Computed values

Compound & Symmetry & System & Method & Remark & Result \\
\hline
triclinic Ca$_4$Au$_8$SO$_{15}$ & P1 & - & HISS & - & calculated largest gap near E$_F$ 3.657 eV; calculated energy gap between occupied and unoccupied states 3.657 eV \\
cubic Sr$_2$UCoO$_6$ & Fm-3m & - & DFT (PBEsol) & doubtful & D$_{calc}$ 7.023 g/cc; mean nearest-neighbour distance 2.179 Å; cell parameter a 8.130 Å; average distance from Sr to its 12 nearest neighbors 2.875 Å \\
Ti4Au4AlIn3 & Imm2 & - & SG4 & doubtful: the average over energy may be far from the value at the Fermi level itself, and can even change the other way & near-Fermi-level density of states (DOS, window half-width ≈ 0.4 eV) 0.896 states/eV per atom \\
(110)-oriented orthorhombic Zr$_2$Ru$_3$PdSi$_3$ surface & Amm2 & 3.5 Å film & DFT (PBEsol) & - & specific surface energy 2.42 J/m^2 \\
(110)-oriented tetragonal TaIr surface & I4$_1$/amd & 9.6 Å film & hybrid DFT (HSE06) & doubtful: it includes the strain energy of another functional's geometry & specific surface energy 2.99 J/m^2 \\
trigonal InGaSSe & P3m1 & nanosheet, 4 layers & r2SCAN+D3(BJ) & - & cleavage energy E$_{cl}$ 0.28 J/m^2 \\
monoclinic W$_2$Mo$_7$Pt$_3$ & Pm & - & HSE03 & - & near-Fermi-level density of states (DOS, window half-width ≈ 0.4 eV) 0.683 states/eV per atom \\
monoclinic Tl$_2$Sn$_2$S$_3$ & C2/c & tin-site germanium, 1 in 8 & optB86b-vdW & - & calculated largest gap near E$_F$ 0.786 eV; calculated energy gap between occupied and unoccupied states 0.786 eV \\
(001)-oriented tetragonal RhGa$_4$ surface & P-42$_1$c & 9.7 Å film & PBEsol+DMFT & - & largest paramagnetic-state d-shell local moment at long times 0.036 μ_B; largest instantaneous d-electron local moment 1.176 μ_B; mass enhancement m*/m 1.021 \\
cubic SrFeO$_3$ & - & iron-site cobalt, 1 in 8 & DFT (r2SCAN) & - & cell parameter a 3.814 Å; volume change per atom -1.022 % \\
tetragonal Pb$_{10}$Mg$_2$Te$_3$Se$_6$S$_3$ & I4/mmm & - & hybrid DFT (HSE06) & - & calculated E$_g$ 0.58 eV \\
HfFeNiSi2 & I-4m2 & - & DFT (PBEsol) & - & volume 13.2 Å³ per atom \\
(001)-oriented orthorhombic HfPdAu$_2$ surface & Pmmn & 20.0 Å film & PET-OMat-S (machine-learned potential) & - & specific surface energy 1.14 J/m^2 \\
monoclinic Y$_6$MgZn$_3$Ga$_2$ & Cm & - & SevenNet-l3i5 (machine-learned potential) & - & shear sound speed (polycrystalline) 1.998 km s⁻¹; Debye temperature from elastic wave velocities 233.2 K \\
monoclinic Ga$_3$Al$_2$BAs$_6$ & Cm & - & PET-OMAD-S (machine-learned potential) & - & Hill shear modulus 40.29 GPa; E$_{VRH}$ 101.8 GPa; Poisson's ratio ν$_H$ in the Hill approximation 0.263; H$_V$ (empirical estimate) 6.083 GPa; polycrystalline P-wave velocity 5.142 km s⁻¹; shear sound speed (polycrystalline) 2.917 km s⁻¹ \\
(001)-oriented tetragonal NaMgSb surface & P4/nmm & 7.6 Å film & DFT (r2SCAN) & - & ionization potential (IP) 3.27 eV \\
(110)-oriented tetragonal HfZr$_5$Ru$_4$ surface & P4/mmm & 6.9 Å film & DFT (PBEsol) & - & work function φ 4.22 eV \\
tetragonal Ba$_2$Ca$_2$SbBiS & I4mm & sulfur-site selenium, 1 in 5 & DFT (r2SCAN) & - & cell parameter a 5.290 Å; c 18.19 Å; average distance from the dopant site to its 4 nearest neighbors 2.699 Å; volume change per atom 0.979 % \\
Hf$_2$Co$_2$Zn & - & (010)-cut slab, about 10 Å thick (on the ordered crystal's own axes), with Fe for the outermost Co & DFT (PBEsol) & - & near-Fermi-level density of states (DOS, window half-width ≈ 0.2 eV) 0.850 states/eV per atom; spin polarization near E$_F$ -20.23 %; highest spin magnetic moment among all atomic sites 2.086 μ_B \\
(001)-oriented monoclinic PdAu$_2$Zn$_6$ surface & C2/m & 7.8 Å film & hybrid DFT (HSE06) & doubtful: it includes the strain energy of another functional's geometry & specific surface energy 1.09 J/m^2 \\
CdZnSe2 & Pmn21 & (100) surface, 6.2 Å film & hybrid DFT (HSE06) & - & mean nearest-neighbour distance 2.464 Å; film thickness t from the outermost nuclear positions 4.603 Å; minimum atomic pair distance r$_{min}$ 2.384 Å \\
(110)-oriented monoclinic Cs$_2$HfCl$_4$Br$_2$ surface & C2/m & 12.7 Å film & hybrid DFT (HSE06) & - & specific surface energy 0.09 J/m^2 \\
(001)-oriented tetragonal Au$_2$Cu surface & I4/mmm & 5.7 Å film & r2SCAN+rVV10 & - & work function φ 5.00 eV \\
orthorhombic YRh$_2$Bi$_2$ & Pmmn & - & hybrid DFT (HSE06) & - & near-Fermi-level density of states (DOS, window half-width ≈ 0.4 eV) 0.445 states/eV per atom \\